Relaxed structures from a DFT study of these cases:
- an O vacancy with added 2 H near the interface of amorphous Al2O3 on amorphous SiO2
- an O vacancy near the interface of amorphous Al2O3 on amorphous SiO2

They can include metastable forms and reference structures, such as a clean host or a free molecule. Learned potentials proposed many of the starting structures, and made any amorphous part.

A periodic cell (Al52H2O147Si35), relaxed in r2SCAN:
236
Lattice="11 0 0 0 11 0 0 0 24.3453" pbc="T T T"
Al 2.396 8.396 0.04
Al 5.354 0.986 0.138
Al 2.508 2.909 0.141
O 2.88 6.332 0.191
Si 7.134 7.405 0.245
O 4.203 8.679 0.347
O 1.06 1.944 0.371
Si 8.904 5.139 0.411
O 4.08 2.155 0.513
Al 6.004 4.805 0.585
O 2.408 10.277 0.597
Al 0.908 0.202 0.751
Al 10.524 2.795 0.842
O 7.654 4.334 1.137
O 9.438 1.528 1.164
O 6.075 6.532 1.177
Al 9.854 7.75 1.232
O 8.096 8.3 1.245
O 9.551 6.026 1.645
Al 3.857 9.974 1.621
O 5.14 0.178 1.744
O 1.868 7.984 1.691
O 2.641 3.706 1.767
Al 2.386 6.3 1.93
O 5.439 4.103 2.079
Al 4.171 2.945 2.186
O 10.921 3.531 2.396
O 0.632 10.847 2.496
Al 8.505 1.258 2.554
O 10.517 8.518 2.605
Al 7.406 9.085 2.825
O 7.495 10.827 2.781
Al 5.434 6.769 2.916
O 5.787 8.465 2.928
Al 1.261 9.17 2.88
Al 7.129 4.101 3.001
Al 10.319 5.133 2.996
O 1.186 5.529 2.951
O 7.085 2.261 3.101
Al 1.517 3.678 3.199
O 3.689 6.425 3.181
O 3.071 9.847 3.186
Al 5.927 0.851 3.268
O 4.419 1.984 3.636
O 8.757 4.368 3.685
Al 0.325 0.862 3.905
O 9.606 1.35 3.947
O 1.656 1.99 3.897
O 6.367 5.608 3.932
O 8.372 8.368 4.082
O 10.16 6.254 4.331
Al 10.189 7.983 4.335
O 2.769 4.061 4.433
O 0.978 8.533 4.52
Al 3.862 10.266 4.692
O 5.545 10.817 4.689
Al 3.031 5.748 4.782
Al 3.16 2.33 4.994
Al 9.12 5.179 5.347
Al 9.398 2.383 5.376
O 10.854 3.349 5.379
O 0.252 10.885 5.436
O 2.996 0.524 5.6
O 3.559 8.79 5.633
O 4.403 5.704 5.83
Al 6.218 5.933 5.77
Al 7.878 8.211 5.799
O 8.348 3.637 6.047
O 7.999 6.383 6.021
Al 1.868 8.313 5.98
O 1.989 6.572 6.122
O 6.096 7.728 6.142
O 7.966 10.04 6.097
Al 6.492 0.02 6.242
O 9.823 8.347 6.173
Al 9.689 10.43 6.403
Al 1.591 0.143 6.578
O 6.531 1.66 6.622
O 9.492 1.238 6.701
O 3.525 2.954 6.69
O 10.264 5.467 6.745
Al 4.733 8.513 6.906
Al 10.979 3.925 7.006
O 6.094 4.59 7.035
Al 7.099 3.158 7.16
Al 4.332 4.545 7.279
O 5.615 9.974 7.293
O 1.7 9.514 7.35
Al 9.776 6.907 7.614
O 1.258 1.456 7.684
O 1.544 4.232 7.666
Al 1.826 5.944 7.851
O 10.119 10.481 8.142
Al 2.505 2.804 8.246
Al 10.498 1.31 8.305
O 10.118 3.103 8.344
O 3.53 5.868 8.35
O 0.45 6.997 8.411
O 8.72 8.113 8.513
O 4.013 8.717 8.549
O 8.724 5.705 8.823
O 7.358 3.289 8.965
O 4.245 3.61 8.983
Al 2.444 9.395 9.008
Al 5.723 9.572 9.042
Al 8.925 9.717 9.173
Al 8.983 4.035 9.328
O 7.322 10.406 9.336
Al 7.838 7.011 9.591
O 5.048 0.061 9.767
Al 5.825 3.651 9.843
O 6.277 7.916 9.754
O 1.876 2.741 9.924
O 2.414 10.874 9.959
Al 3.688 5.336 10.144
O 1.684 5.476 10.147
O 10.795 1.035 10.151
Al 0.639 6.926 10.189
O 1.879 8.228 10.281
O 5.594 5.282 10.445
Al 6.648 0.616 10.573
Al 1.543 1.249 10.801
O 9.56 9.832 10.766
O 9.789 4.075 10.873
O 8.274 1.161 11.029
O 10.212 7.321 11.019
O 5.884 2.384 11.102
O 3.964 6.872 11.137
Al 3.987 10.829 11.143
Si 9.657 0.363 11.2
Al 1.415 3.977 11.247
O 7.825 6.729 11.35
Al 5.837 6.95 11.307
Si 2.885 7.988 11.617
O 3.239 4.175 11.656
O 3.618 9.334 11.916
O 5.752 10.932 12.015
O 3.036 1.012 12.059
O 0.886 2.368 12.184
O 7.518 4.003 12.187
Si 9.105 7.463 12.2
Si 9.125 4.174 12.35
Si 6.376 2.973 12.594
O 0.812 4.964 12.604
O 10.29 0.48 12.688
O 1.89 7.389 12.725
O 5.877 7.751 12.878
O 8.303 8.702 12.913
H 9.321 5.391 13.076
Si 3.63 4.064 13.248
Si 10.748 1.921 13.294
O 9.56 2.971 13.312
O 5.232 3.872 13.304
H 9.803 7.012 13.391
O 6.801 1.732 13.545
Si 1.577 6.001 13.543
Si 5.983 0.318 13.573
Si 3.137 1.18 13.692
Si 6.94 8.528 13.802
O 2.979 2.763 13.983
O 3.031 5.37 13.996
O 4.552 0.652 14.226
O 6.626 10.061 14.306
O 2.05 0.245 14.423
O 0.666 6.405 14.79
O 0.081 1.746 14.86
O 7.146 7.748 15.22
Si 1.008 0.652 15.598
Si 10.983 6.533 16.227
O 0.212 10.383 16.154
O 9.811 5.43 16.449
O 10.326 7.999 16.448
O 1.796 1.335 16.806
Si 6.901 7.844 16.816
O 5.416 7.303 17.192
O 1.146 6.314 17.312
Si 10.681 9.343 17.271
O 7.114 9.411 17.3
O 8.168 1.181 17.613
O 7.804 6.717 17.552
O 1.73 3.768 17.663
Si 8.85 5.514 17.764
O 3.238 8.352 17.909
O 8.205 4.009 17.965
Si 1.868 2.239 18.121
O 9.453 9.973 18.089
Si 7.97 10.582 18.085
Si 1.882 5.258 18.262
O 3.439 5.712 18.261
Si 4.248 7.131 18.267
O 0.734 8.98 18.424
Si 8.019 2.514 18.599
O 3.303 2.001 18.836
O 9.762 6.06 18.995
Si 2.222 8.994 18.984
O 0.747 1.752 19.212
O 6.53 2.284 19.233
O 2.615 10.514 19.265
O 7.279 10.758 19.553
O 1.136 5.231 19.713
O 4.751 7.272 19.823
Si 3.33 0.79 19.916
O 9.058 2.421 19.865
O 4.831 0.405 20.225
Si 6.336 0.947 20.154
Si 10.69 5.73 20.285
O 2.357 8.094 20.326
Si 0.802 1.4 20.812
Si 3.692 7.511 21.041
O 9.745 4.694 21.08
O 2.391 1.24 21.185
Si 9.58 3.127 21.244
O 10.987 0.091 21.269
O 0.004 6.831 21.39
O 0.067 2.588 21.618
O 6.635 1.325 21.666
O 3.398 6.187 21.907
O 4.32 8.623 22.032
O 9.925 8.969 22.131
O 8.547 2.849 22.451
Si 10.125 10.511 22.532
Si 0.024 7.871 22.612
O 8.699 0.238 22.725
Si 7.719 1.51 22.832
O 1.536 8.358 22.912
O 2.499 4.061 23.239
Si 3.438 5.359 23.294
Si 5.062 9.137 23.339
O 5.13 10.709 23.371
O 6.478 8.355 23.501
O 4.967 4.901 23.6
O 8.013 6.221 23.878
O 10.863 10.517 23.952
O 10.508 7.36 24.059
O 6.882 1.717 24.195
O 10.019 4.165 24.218

A periodic cell (Al52H2O147Si35, charge +2), relaxed in r2SCAN:
236
Lattice="11 0 0 0 11 0 0 0 24.3453" pbc="T T T"
Al 2.396 8.355 0.018
Al 5.365 0.98 0.12
Al 2.522 2.899 0.121
O 2.884 6.318 0.157
Si 7.149 7.393 0.228
O 4.202 8.669 0.334
O 1.077 1.937 0.384
Si 8.935 5.133 0.408
O 4.086 2.141 0.514
Al 6.035 4.786 0.562
O 2.379 10.25 0.602
Al 0.892 0.195 0.748
Al 10.547 2.795 0.84
O 9.473 1.526 1.189
O 7.687 4.33 1.15
O 6.092 6.518 1.161
Al 9.877 7.738 1.196
O 8.115 8.28 1.239
Al 3.846 9.979 1.579
O 5.147 0.161 1.732
O 9.586 6.016 1.651
O 1.863 7.939 1.674
O 2.656 3.718 1.759
Al 2.403 6.259 1.895
O 5.466 4.088 2.068
Al 4.189 2.939 2.168
O 10.947 3.551 2.397
O 0.632 10.834 2.505
Al 8.517 1.245 2.554
O 10.527 8.503 2.581
Al 7.435 9.072 2.798
Al 1.271 9.155 2.835
O 7.505 10.816 2.776
Al 5.455 6.747 2.881
Al 7.149 4.084 2.983
Al 10.342 5.134 3.011
O 1.248 5.531 3.039
O 5.836 8.429 2.972
O 7.101 2.248 3.118
O 3.713 6.407 3.136
Al 5.939 0.832 3.242
Al 1.539 3.653 3.194
O 3.084 9.816 3.163
O 4.426 1.963 3.623
O 8.772 4.348 3.718
Al 0.322 0.838 3.91
O 1.655 1.967 3.913
O 6.378 5.595 3.931
O 9.605 1.327 3.97
O 8.412 8.415 4.097
O 10.155 6.266 4.342
Al 10.202 7.993 4.303
O 2.792 4.027 4.438
O 0.968 8.564 4.505
Al 2.986 5.741 4.691
Al 3.869 10.257 4.655
O 5.556 10.794 4.679
Al 3.176 2.309 4.976
Al 9.104 5.193 5.344
Al 9.393 2.379 5.375
O 10.859 3.328 5.382
O 0.25 10.877 5.478
O 3.02 0.51 5.603
Al 6.181 5.949 5.735
O 3.56 8.816 5.659
O 4.359 5.72 5.781
Al 7.858 8.211 5.773
Al 1.869 8.328 5.948
O 7.979 6.395 6.013
O 8.361 3.64 6.101
O 1.954 6.586 6.085
Al 6.492 0.009 6.207
O 6.085 7.734 6.186
O 9.828 8.346 6.232
O 7.969 10.022 6.157
Al 9.698 10.401 6.441
Al 1.617 0.139 6.573
O 6.5 1.644 6.597
O 9.492 1.216 6.714
O 3.517 2.944 6.701
O 10.27 5.483 6.75
Al 4.73 8.544 6.93
Al -0.001 3.943 6.971
O 6.045 4.606 7.031
Al 7.025 3.157 7.094
Al 4.272 4.578 7.213
O 5.655 9.993 7.335
O 1.671 9.501 7.366
Al 9.793 6.957 7.59
O 1.271 1.425 7.72
O 1.545 4.243 7.679
Al 1.804 5.97 7.779
Al 2.499 2.809 8.248
Al 10.505 1.326 8.26
O 10.141 3.102 8.314
O 3.503 5.92 8.312
O 10.07 10.509 8.255
O 0.436 6.971 8.459
O 8.758 8.164 8.641
O 4.003 8.782 8.584
O 8.654 5.739 8.707
O 7.3 3.252 8.931
O 4.172 3.654 8.999
Al 2.398 9.37 9.018
Al 8.92 4.069 9.13
Al 5.67 9.656 9.062
Al 8.838 9.783 9.228
Al 7.724 7.005 9.465
O 7.323 10.619 9.482
O 6.263 8.024 9.746
O 4.964 0.147 9.765
Al 5.773 3.695 9.784
O 1.874 2.715 9.949
O 2.375 10.826 10.023
Al 3.663 5.354 10.091
O 10.8 0.98 10.226
O 1.733 5.439 10.175
Al 0.655 6.853 10.228
O 1.85 8.206 10.317
O 5.572 5.316 10.371
Al 6.473 0.773 10.573
O 9.575 3.941 10.742
Al 1.606 1.239 10.853
O 9.314 9.956 11.025
O 5.846 2.46 11.122
O 3.964 6.858 11.143
O 7.725 6.577 11.177
O 10.247 7.162 11.161
Al 3.938 10.781 11.154
O 8.446 1.551 11.312
Al 1.49 3.967 11.279
Al 5.813 6.963 11.261
Si 9.753 0.511 11.371
Si 2.874 7.957 11.641
O 3.251 4.144 11.736
H 9.015 9.35 11.816
Si 8.843 3.179 11.913
O 3.651 9.285 11.937
O 5.767 10.954 11.984
O 3.058 0.961 12.12
O 0.952 2.357 12.233
Si 9.016 6.891 12.16
O 7.494 3.926 12.318
O 0.75 4.95 12.551
Si 6.217 3.035 12.689
O 1.896 7.345 12.743
O 10.383 0.496 12.836
O 6.022 7.785 12.806
O 8.577 8.324 12.911
H 9.198 5.856 13.167
O 9.644 2.972 13.266
Si 3.568 4.057 13.344
Si 10.886 1.97 13.424
O 5.193 4.04 13.38
Si 1.457 5.978 13.549
Si 6.009 0.242 13.564
O 6.636 1.757 13.584
Si 3.187 1.066 13.768
Si 7.113 8.45 13.773
O 3.13 2.656 14.056
O 2.85 5.284 14.103
O 6.956 10.064 14.073
O 4.562 0.366 14.251
O 2.017 0.233 14.476
O 0.434 6.461 14.671
O 0.173 1.855 14.98
O 7.197 7.762 15.218
Si 1.036 0.668 15.71
Si 10.887 6.554 16.186
O 0.158 10.438 16.202
O 9.714 5.462 16.422
O 10.284 8.036 16.451
Si 6.893 7.876 16.827
O 1.879 1.301 16.89
O 5.384 7.374 17.119
O 1.13 6.271 17.154
Si 10.656 9.355 17.314
O 7.119 9.451 17.259
O 8.159 1.193 17.625
O 1.762 3.76 17.642
O 7.748 6.735 17.58
Si 8.797 5.524 17.774
O 3.233 8.419 17.902
O 8.165 4.019 17.978
O 9.435 9.974 18.143
Si 7.959 10.601 18.107
Si 1.904 2.26 18.186
Si 1.875 5.28 18.178
O 3.42 5.765 18.159
Si 4.232 7.178 18.22
O 0.733 8.967 18.426
Si 7.994 2.523 18.622
O 3.324 2.03 18.921
O 9.747 6.081 18.965
Si 2.219 9.022 19.003
O 6.505 2.274 19.247
O 0.758 1.793 19.254
O 2.571 10.548 19.308
O 1.135 5.295 19.626
O 7.251 10.754 19.562
O 4.754 7.268 19.771
O 9.042 2.429 19.876
Si 3.322 0.798 19.981
Si 6.315 0.942 20.176
Si 10.695 5.756 20.243
O 4.818 0.377 20.266
O 2.375 8.095 20.32
Si 0.796 1.404 20.853
O 9.784 4.7 21.047
Si 3.715 7.497 21.011
O 2.382 1.252 21.246
Si 9.571 3.144 21.249
O 0 0.074 21.278
O 0.005 6.863 21.34
O 6.62 1.334 21.683
O 0.033 2.57 21.664
O 3.424 6.167 21.874
O 4.347 8.597 22.014
O 9.899 8.97 22.146
O 8.512 2.904 22.447
Si 10.117 10.512 22.536
Si 0.017 7.871 22.587
O 8.716 0.287 22.716
Si 7.719 1.542 22.831
O 1.526 8.361 22.898
O 2.515 4.045 23.218
Si 3.457 5.341 23.261
Si 5.07 9.124 23.324
O 5.123 10.697 23.368
O 6.492 8.354 23.501
O 4.982 4.884 23.592
O 8.028 6.202 23.876
O 10.513 7.316 24.026
O 10.835 10.502 23.969
O 6.893 1.727 24.209
O 10.046 4.157 24.214

A periodic cell (Al52H2O147Si35, charge +2), relaxed in r2SCAN:
236
Lattice="11 0 0 0 11 0 0 0 24.3453" pbc="T T T"
Al 2.39 8.401 0.021
Al 5.365 1.006 0.12
Al 2.513 2.914 0.119
O 2.881 6.348 0.167
Si 7.138 7.418 0.223
O 4.193 8.714 0.341
O 1.059 1.962 0.37
Si 8.922 5.162 0.404
O 4.083 2.163 0.503
Al 6.02 4.811 0.565
O 2.362 10.29 0.597
Al 0.863 0.224 0.749
Al 10.534 2.82 0.842
O 7.675 4.354 1.141
O 9.472 1.54 1.193
O 6.085 6.543 1.161
Al 9.863 7.768 1.193
O 8.102 8.312 1.228
O 9.564 6.048 1.647
Al 3.828 10.024 1.582
O 5.142 0.192 1.73
O 1.865 7.984 1.677
O 2.654 3.726 1.752
Al 2.397 6.305 1.898
O 5.458 4.111 2.07
Al 4.187 2.954 2.163
O 10.934 3.565 2.403
O 0.611 10.868 2.506
Al 8.516 1.265 2.563
O 10.517 8.53 2.574
Al 7.429 9.094 2.801
Al 1.258 9.196 2.834
O 7.5 10.837 2.778
Al 5.457 6.773 2.885
Al 7.15 4.104 2.98
Al 10.337 5.164 2.992
O 1.232 5.551 2.997
O 5.831 8.454 2.972
O 7.098 2.271 3.109
O 3.713 6.431 3.137
Al 5.937 0.858 3.244
Al 1.538 3.678 3.175
O 3.071 9.868 3.163
O 4.422 1.989 3.624
O 8.774 4.38 3.707
Al 0.316 0.873 3.921
O 1.66 1.989 3.886
O 6.383 5.615 3.931
O 9.59 1.339 3.985
O 8.404 8.415 4.09
O 10.162 6.281 4.335
Al 10.199 8.01 4.298
O 2.779 4.055 4.432
O 0.957 8.592 4.493
Al 3.015 5.758 4.691
Al 3.865 10.293 4.657
O 5.553 10.83 4.682
Al 3.16 2.333 4.968
Al 9.115 5.195 5.335
Al 9.4 2.342 5.426
O 10.895 3.229 5.463
O 0.238 10.901 5.485
O 3.004 0.537 5.606
O 3.551 8.825 5.621
Al 6.197 5.948 5.735
O 4.37 5.731 5.797
Al 7.867 8.219 5.772
Al 1.863 8.352 5.928
O 8.006 6.401 6.043
O 1.962 6.603 6.037
O 8.386 3.641 6.094
Al 6.492 0.022 6.22
O 6.094 7.732 6.155
O 9.841 8.35 6.221
O 7.967 10.021 6.162
Al 9.698 10.389 6.468
Al 1.604 0.158 6.579
O 6.537 1.654 6.636
O 3.507 2.965 6.698
O 10.317 5.464 6.714
O 9.474 1.195 6.772
Al 4.72 8.53 6.882
Al 10.959 3.9 7.037
O 6.066 4.608 7.015
Al 7.072 3.174 7.132
Al 4.299 4.567 7.221
O 5.611 9.986 7.289
O 1.664 9.508 7.351
Al 9.802 6.909 7.568
O 1.264 1.428 7.745
O 1.514 4.229 7.728
Al 1.795 5.95 7.691
Al 2.504 2.803 8.245
Al 10.493 1.305 8.312
O 3.465 5.889 8.307
O 10.083 10.476 8.281
O 10.122 3.081 8.406
O 0.466 6.938 8.44
O 3.978 8.749 8.539
O 8.806 8.085 8.619
O 8.697 5.656 8.711
O 7.302 3.282 8.95
O 4.197 3.651 9.006
Al 2.4 9.37 9
Al 5.659 9.584 9.016
Al 8.928 4.012 9.305
Al 8.881 9.689 9.25
Al 7.7 6.938 9.357
O 7.282 10.308 9.458
O 6.195 7.872 9.606
O 5.013 0.149 9.692
Al 5.789 3.634 9.835
O 1.947 2.697 9.967
O 2.396 10.829 9.991
Al 3.694 5.338 10.069
O 10.831 1.024 10.233
Al 0.678 6.841 10.194
O 1.739 5.423 10.308
O 1.857 8.2 10.327
O 5.586 5.265 10.403
Al 6.59 0.67 10.493
Al 1.596 1.216 10.836
O 8.24 1.284 10.761
O 9.654 4.064 10.898
O 9.503 9.959 11.004
O 7.752 6.641 11.088
O 3.98 6.848 11.091
Al 3.996 10.829 11.1
Si 9.599 0.647 11.232
O 5.923 2.441 11.16
Al 5.835 6.925 11.194
O 10.335 7.164 11.22
Al 1.594 3.907 11.284
Si 2.94 7.977 11.596
O 3.313 4.129 11.794
H 9.29 9.377 11.768
O 3.716 9.305 11.85
O 5.771 10.924 11.92
O 3.04 0.957 12.095
Si 9.047 6.766 12.113
O 0.909 2.417 12.224
Si 9.095 4.467 12.366
O 7.585 3.972 12.503
Si 6.409 2.924 12.69
O 0.957 4.987 12.746
O 9.932 0.908 12.775
O 2.071 7.394 12.824
O 6.029 7.672 12.775
O 8.624 8.019 13.094
H 0.239 4.559 13.279
Si 10.753 2.178 13.381
O 5.297 3.808 13.449
Si 3.706 3.981 13.377
Si 6.072 0.168 13.493
O 6.846 1.61 13.529
O 9.959 3.603 13.472
Si 3.208 1.055 13.743
Si 1.773 6.096 13.722
Si 7.109 8.303 13.78
O 6.961 9.932 13.99
O 3.086 2.643 14.067
O 4.624 0.403 14.182
O 3.115 5.296 14.153
O 2.039 0.21 14.447
O 0.66 6.43 14.796
O 0.126 1.833 14.886
O 7.093 7.685 15.257
Si 1.011 0.679 15.627
O 0.13 10.46 16.149
Si 10.973 6.566 16.27
O 9.789 5.474 16.422
O 10.348 8.044 16.429
O 1.841 1.336 16.808
Si 6.88 7.839 16.864
O 5.403 7.285 17.206
O 1.157 6.305 17.306
O 7.097 9.424 17.272
Si 10.664 9.389 17.282
O 8.164 1.183 17.605
O 7.808 6.734 17.588
O 1.708 3.76 17.651
Si 8.845 5.515 17.768
O 8.211 4.008 17.936
O 3.213 8.321 17.884
Si 1.871 2.239 18.139
O 9.422 9.961 18.107
Si 7.947 10.593 18.093
Si 1.883 5.24 18.274
O 3.438 5.688 18.259
Si 4.23 7.117 18.28
O 0.745 9.035 18.399
Si 8.015 2.52 18.596
O 3.299 2.03 18.866
O 9.795 6.05 18.969
Si 2.234 9.011 18.966
O 0.739 1.714 19.193
O 6.523 2.295 19.216
O 2.667 10.524 19.21
O 7.252 10.77 19.552
O 1.139 5.215 19.717
O 4.735 7.283 19.823
Si 3.331 0.795 19.925
O 9.053 2.435 19.859
Si 6.329 0.973 20.161
O 4.829 0.43 20.256
Si 10.694 5.726 20.285
O 2.349 8.12 20.314
Si 0.784 1.388 20.806
Si 3.678 7.531 21.041
O 9.729 4.708 21.075
O 2.366 1.198 21.184
Si 9.59 3.136 21.237
O 10.935 0.109 21.279
O 0.016 6.844 21.364
O 0.091 2.619 21.579
O 6.643 1.379 21.661
O 3.388 6.199 21.893
O 4.306 8.642 22.029
O 9.908 8.962 22.13
O 8.595 2.833 22.468
Si 10.087 10.503 22.54
Si 0.025 7.875 22.593
O 8.653 0.21 22.743
Si 7.724 1.52 22.835
O 1.53 8.379 22.894
O 2.502 4.069 23.224
Si 3.442 5.366 23.274
Si 5.06 9.157 23.328
O 5.135 10.73 23.358
O 6.471 8.368 23.489
O 4.97 4.911 23.591
O 8.021 6.232 23.868
O 10.522 7.336 24.036
O 10.822 10.51 23.964
O 6.892 1.746 24.201
O 10.038 4.187 24.22

A periodic cell (Al52H2O147Si35), relaxed in r2SCAN:
236
Lattice="11 0 0 0 11 0 0 0 24.3453" pbc="T T T"
Al 2.396 8.397 0.04
Al 5.354 0.986 0.138
Al 2.508 2.909 0.14
O 2.88 6.332 0.191
Si 7.134 7.405 0.245
O 4.204 8.68 0.346
O 1.06 1.944 0.37
Si 8.905 5.139 0.411
O 4.081 2.155 0.513
Al 6.004 4.806 0.585
O 2.408 10.278 0.597
Al 0.908 0.202 0.75
Al 10.524 2.795 0.842
O 7.654 4.334 1.137
O 9.439 1.528 1.164
O 6.076 6.532 1.177
Al 9.855 7.75 1.232
O 8.096 8.3 1.245
O 9.551 6.026 1.645
Al 3.857 9.974 1.621
O 5.14 0.178 1.743
O 1.869 7.985 1.691
O 2.641 3.705 1.767
Al 2.387 6.3 1.93
O 5.439 4.103 2.079
Al 4.172 2.944 2.186
O 10.921 3.531 2.396
O 0.632 10.847 2.496
Al 8.505 1.258 2.554
O 10.517 8.518 2.605
Al 7.406 9.085 2.825
O 7.495 10.827 2.781
Al 5.435 6.769 2.916
O 5.787 8.465 2.928
Al 1.261 9.171 2.88
Al 7.129 4.101 3.001
Al 10.319 5.133 2.996
O 1.186 5.529 2.95
O 7.085 2.261 3.1
Al 1.517 3.678 3.198
O 3.689 6.426 3.181
O 3.071 9.848 3.186
Al 5.927 0.851 3.268
O 4.419 1.984 3.636
O 8.757 4.369 3.685
Al 0.325 0.862 3.905
O 9.606 1.35 3.947
O 1.656 1.99 3.897
O 6.367 5.608 3.932
O 8.373 8.368 4.082
O 10.161 6.254 4.331
Al 10.189 7.983 4.335
O 2.769 4.062 4.433
O 0.978 8.533 4.52
Al 3.862 10.267 4.692
O 5.546 10.818 4.689
Al 3.031 5.749 4.782
Al 3.16 2.331 4.994
Al 9.12 5.179 5.347
Al 9.398 2.383 5.376
O 10.853 3.35 5.379
O 0.251 10.885 5.436
O 2.997 0.524 5.601
O 3.559 8.79 5.633
O 4.403 5.704 5.83
Al 6.218 5.934 5.77
Al 7.878 8.211 5.799
O 8.348 3.637 6.047
O 7.999 6.384 6.021
Al 1.868 8.313 5.98
O 1.989 6.572 6.123
O 6.096 7.729 6.142
O 7.966 10.04 6.097
Al 6.492 0.02 6.242
O 9.823 8.346 6.174
Al 9.689 10.431 6.404
Al 1.591 0.144 6.578
O 6.531 1.66 6.622
O 9.492 1.238 6.701
O 3.525 2.954 6.691
O 10.264 5.468 6.745
Al 4.733 8.513 6.906
Al 10.979 3.926 7.006
O 6.094 4.591 7.036
Al 7.098 3.158 7.16
Al 4.332 4.545 7.279
O 5.615 9.974 7.294
O 1.7 9.514 7.35
Al 9.776 6.908 7.614
O 1.258 1.456 7.684
O 1.544 4.232 7.666
Al 1.826 5.945 7.851
O 10.118 10.481 8.142
Al 2.504 2.805 8.246
Al 10.497 1.311 8.305
O 10.118 3.103 8.344
O 3.53 5.869 8.35
O 0.45 6.997 8.411
O 8.72 8.113 8.514
O 4.013 8.718 8.549
O 8.723 5.705 8.823
O 7.358 3.289 8.965
O 4.245 3.611 8.984
Al 2.444 9.396 9.008
Al 5.723 9.572 9.043
Al 8.925 9.717 9.173
Al 8.982 4.035 9.328
O 7.322 10.406 9.337
Al 7.837 7.012 9.59
O 5.048 0.062 9.767
Al 5.825 3.651 9.844
O 6.276 7.916 9.754
O 1.875 2.741 9.924
O 2.413 10.875 9.959
Al 3.688 5.336 10.144
O 1.684 5.476 10.147
O 10.794 1.036 10.151
Al 0.639 6.927 10.19
O 1.879 8.229 10.282
O 5.594 5.282 10.445
Al 6.648 0.616 10.574
Al 1.543 1.249 10.801
O 9.56 9.832 10.766
O 9.786 4.074 10.874
O 8.274 1.161 11.03
O 10.212 7.321 11.022
O 5.884 2.385 11.103
O 3.964 6.872 11.137
Al 3.986 10.83 11.142
Si 9.657 0.363 11.201
Al 1.415 3.977 11.248
O 7.825 6.729 11.349
Al 5.837 6.95 11.307
Si 2.885 7.988 11.617
O 3.239 4.175 11.656
O 3.618 9.335 11.916
O 5.751 10.933 12.016
O 3.035 1.012 12.058
O 0.886 2.369 12.184
O 7.517 4.003 12.19
Si 9.104 7.463 12.201
Si 9.124 4.174 12.35
Si 6.375 2.973 12.595
O 0.811 4.964 12.604
O 10.29 0.481 12.688
O 1.89 7.389 12.725
O 5.876 7.75 12.879
O 8.302 8.704 12.912
H 9.321 5.392 13.076
Si 3.629 4.063 13.249
Si 10.748 1.921 13.294
O 9.56 2.971 13.313
O 5.231 3.872 13.306
H 9.798 7.011 13.394
O 6.8 1.732 13.546
Si 1.577 6.002 13.543
Si 5.982 0.318 13.574
Si 3.136 1.18 13.692
Si 6.939 8.528 13.802
O 2.977 2.763 13.983
O 3.03 5.37 13.997
O 4.551 0.651 14.227
O 6.624 10.061 14.307
O 2.049 0.244 14.422
O 0.663 6.407 14.789
O 0.081 1.746 14.86
O 7.146 7.748 15.22
Si 1.007 0.651 15.598
Si 10.982 6.533 16.226
O 0.212 10.383 16.154
O 9.811 5.43 16.449
O 10.325 7.999 16.449
O 1.798 1.334 16.805
Si 6.901 7.843 16.816
O 5.416 7.302 17.191
O 1.146 6.313 17.31
Si 10.681 9.343 17.272
O 7.114 9.411 17.301
O 8.169 1.181 17.613
O 7.803 6.716 17.552
O 1.729 3.767 17.663
Si 8.85 5.514 17.764
O 3.237 8.35 17.908
O 8.206 4.009 17.965
Si 1.868 2.238 18.12
O 9.454 9.973 18.09
Si 7.97 10.582 18.085
Si 1.882 5.256 18.262
O 3.439 5.71 18.26
Si 4.248 7.129 18.266
O 0.734 8.98 18.424
Si 8.02 2.514 18.599
O 3.303 2.001 18.836
O 9.763 6.06 18.995
Si 2.223 8.993 18.983
O 0.747 1.748 19.21
O 6.53 2.284 19.233
O 2.618 10.513 19.262
O 7.279 10.758 19.553
O 1.136 5.23 19.712
O 4.751 7.271 19.822
Si 3.331 0.79 19.915
O 9.059 2.42 19.865
O 4.832 0.406 20.226
Si 6.337 0.947 20.154
Si 10.69 5.73 20.285
O 2.358 8.094 20.326
Si 0.802 1.399 20.811
Si 3.693 7.511 21.04
O 9.744 4.693 21.079
O 2.39 1.237 21.184
Si 9.582 3.126 21.243
O 10.985 0.092 21.269
O 0.005 6.829 21.391
O 0.07 2.59 21.615
O 6.636 1.327 21.665
O 3.398 6.187 21.907
O 4.321 8.623 22.031
O 9.926 8.968 22.13
O 8.552 2.845 22.452
Si 10.124 10.509 22.533
Si 0.025 7.87 22.612
O 8.697 0.234 22.727
Si 7.72 1.508 22.832
O 1.537 8.358 22.912
O 2.499 4.061 23.239
Si 3.438 5.359 23.294
Si 5.063 9.137 23.338
O 5.131 10.71 23.37
O 6.479 8.355 23.501
O 4.968 4.901 23.599
O 8.014 6.221 23.877
O 10.863 10.516 23.952
O 10.51 7.359 24.059
O 6.883 1.717 24.195
O 10.019 4.165 24.218
